Calculated properties

When C replacing N (next to 1 Mo and 5 Nb) in orthorhombic Nb3MoN4 [#38] (dopant: C, 25%) is calculated with MS2, the electronic DOS in a window of about ±0.4 eV centered on the Fermi energy is 0.152 states/eV per atom.
We ran HISS on Sb replacing Si (site 3 of 4) in orthorhombic TiNi3Si4 [#26] (dopant: Sb, 12.5%) and found that its electronic DOS in a window of about ±0.4 eV centered on the Fermi energy is 0.282 states/eV per atom.
When monoclinic Mg2Y6C [#12] is calculated with DFT (r2SCAN) (remark: doubtful: it includes the strain energy of another functional's geometry), the formation energy is -0.22 eV/atom.
When a neutral missing Te atom (site 1 of 4) in monoclinic In8Te4Se3S [#6] (32-site supercell) is calculated with HSE06+D3(BJ), the computed largest spacing between adjacent energy levels near the Fermi level is 0.625 eV and the computed E_LUMO − E_HOMO is 0.625 eV.
We ran hybrid DFT (HSE06) on rhombohedral Zn3Ga5 [#166] (remark: doubtful) and found that its electronic DOS in a window of about ±0.4 eV centered on the Fermi energy is 0.320 states/eV per atom.
We ran B1WC on tetragonal InGa3As2Sb2 [#115] and found that its computed band gap is 0.41 eV.
When YRh4Ga2Al [R-3m] is calculated with HSE12s, the computed band gap is 0.00 eV.
We ran DFT (LDA) on CaMg2Cu4 [I4/mcm] and found that its electronic DOS in a window of about ±0.4 eV centered on the Fermi energy is 0.417 states/eV per atom.
We ran r2SCAN+SOC on orthorhombic ordered W0.5Mo0.5C [#44] and found that its electronic DOS in a window of about ±0.4 eV centered on the Fermi energy is 0.181 states/eV per atom.
We ran hybrid DFT (HSE06) on Al replacing Au in orthorhombic Y7Au2Te2 [#44] (1-in-6 replacement) and found that its electronic DOS in a window of about ±0.4 eV centered on the Fermi energy is 0.683 states/eV per atom.
We ran DFT (PBEsol) on a neutral Np vacancy in NpPd3 [Pm-3m] (32-atom cell) and found that its mean outward NN displacement Δr around the defect is -0.045 Å and its maximum host-atom displacement is 0.045 Å.
When B replacing C (next to 4 Si) in orthorhombic GeSi2C2Sn [#25] (1-in-8 replacement) is calculated with SOGGA, the electronic DOS in a window of about ±0.4 eV centered on the Fermi energy is 0.161 states/eV per atom.
When Ca2AlTaO6 [P21/c] is calculated with DFT (PBEsol), the formation energy is -3.17 eV/atom.
We ran r2SCAN+rVV10 on a neutral H interstitial defect in rhombohedral Ca4ZnSn2 [#166] (28-site supercell, all Δμ = 0 relative to the elemental phases) and found that its E_form is 0.30 eV.
When a (110)-oriented surface of tetragonal Sr2Ca [#139] (11.6 Å thick layer) is calculated with DFT (PBEsol), the computed band gap is 0.00 eV.
When a (110)-oriented surface of monoclinic Y2Pt2In3 [#12] (11.9 Å thick layer) is calculated with hybrid DFT (HSE06) (remark: doubtful: it includes the strain energy of another functional's geometry), the surface energy γ is 1.25 J/m2.